Simulation summary

At the DFT-PBEsol level, B4CoNi5Sc2 [Cmmm] shows a formation energy from the elements of -0.6 eV/atom.
At the SCAN level, Li2ZnSi [F-43m] shows a formation energy from the elements of -0.3 eV/atom.
At the DFT (r2SCAN) level, NaLa2TaS4O2 [P1] shows a formation energy from the elements of -2.4 eV/atom.
According to MACE-MPA-0+D3(BJ) (machine-learned potential), InGa3SbAs3 [Pm] has a formation energy from the elements of -0.2 eV/atom.
At the N12 level, Sn3SiGe4 [Amm2] shows a formation energy from the elements of 0.1 eV/atom.
At the DFT-PBEsol level, Ag7Cu [Fm-3m] shows a formation energy from the elements of 0.0 eV/atom.
At the DFT (LDA) level, Hf4PdPt [P4/mmm] shows a formation energy from the elements of -0.7 eV/atom.
According to LAK, P3PbSbSn2Zn [P1] (remark: doubtful: it includes the strain energy of another functional's geometry) has a formation energy from the elements of 0.0 eV/atom.
According to PBEsol+D3, S2Se3Zn5 [Imm2] has a formation energy from the elements of -0.7 eV/atom.
At the DFT (r2SCAN) level, BaCd3Se4 [P6_3/mmc] shows a formation energy from the elements of -1.0 eV/atom.
According to r2SCAN+rVV10, YPtAg [Cmcm] has a formation energy from the elements of -0.9 eV/atom.
At the r2SCAN+rVV10 level, CsKS [P4_2/mmc] (remark: doubtful: it includes the strain energy of another functional's geometry) shows a formation energy from the elements of -1.2 eV/atom.
At the MS0 level, CdIr2Sn2 [P-3m1] shows a formation energy from the elements of -0.1 eV/atom.
According to DFT (r2SCAN), CoIrSi2Y [I-4m2] has a formation energy from the elements of -1.0 eV/atom.
According to hybrid DFT (HSE06), LiNa2Rh3Sn3Zr3 [Imm2] has a formation energy from the elements of -0.7 eV/atom.
According to DFT (r2SCAN), LuAlB2O6 [R-3] has a formation energy from the elements of -3.2 eV/atom.
At the r2SCAN+SOC level, Pt2Ru4TaW [C2/m] shows a formation energy from the elements of -0.3 eV/atom.
According to hybrid DFT (HSE06), Sn3Zn [I4/mmm] (remark: doubtful: it relaxed to a cell whose proportions differ from the given one's by over 8%) has a formation energy from the elements of 0.2 eV/atom.
At the rSCAN level, C3NTi4 [P4/mmm] (remark: doubtful: it includes the strain energy of another functional's geometry) shows a formation energy from the elements of -1.3 eV/atom.
At the DFT (r2SCAN) level, Co5Pt [Cmmm] shows a formation energy from the elements of -0.1 eV/atom.
At the MS-PBEl level, S5Se5Ti4Zr [P3m1] (remark: doubtful: it includes the strain energy of another functional's geometry) shows a formation energy from the elements of -1.2 eV/atom.
At the RPA@r2SCAN level, AlN2STi4 [P-6m2] shows a formation energy from the elements of -1.4 eV/atom.
According to DFT (LDA), CdAl4As4S [R3m] (remark: doubtful: it includes the strain energy of another functional's geometry) has a formation energy from the elements of -0.6 eV/atom.
At the DFT (LDA) level, AuH2Li [R-3m] shows a formation energy from the elements of -0.3 eV/atom.